First-principles data

Within HSE06, the vacancy–silicon complex (V$_\text{Hf}$–Si$_\text{Hf}$) in baddeleyite-type HfO$_2$ (charge -3, spin 1/2, about C1 symmetry) is found to have a net spin on all the Hf atoms of -0.02 electrons, a net spin on all the O atoms of 1.02 electrons and a net spin on all the Si atoms of 0.00 electrons.